DFT results

According to DFT (r2SCAN), Pd5CuSe8 (F-43m, cubic) has an atomic volume of 20.7 Å^3/atom.
At the DFT (r2SCAN) level, ReBe35O36 (P3m1, trigonal) shows an atomic volume of 7.1 Å^3/atom.
At the DFT (r2SCAN) level, NaCo3O6 (C2/m) shows a bulk elastic modulus of 79 GPa.
According to r²SCAN+rVV10, C6H12O (Pc, monoclinic) has a bulk elastic modulus of 11 GPa.
At the G₀W₀@r²SCAN, with the vacuum from r²SCAN level, the (111) surface of Sr2TiO4 (Pbam) (atoms: as cut) shows a G₀W₀ ionisation potential (IP) of 6.54 eV and an EA (G0W0) of 1.81 eV.
According to r²SCAN+U+rVV10, the (11-1) surface of ZrMoO4 (P2/c) has a specific surface energy of 1.39 J/m^2.
According to hybrid DFT (HSE06), RbHg(NO3)Br2 (P63/mmc) has a calculated bandgap of 4.24 eV.
At the DFT-PBEsol level, Mg7BiAg16O32 (I-4, tetragonal) shows a magnetization M of 0.00 μ_B/atom.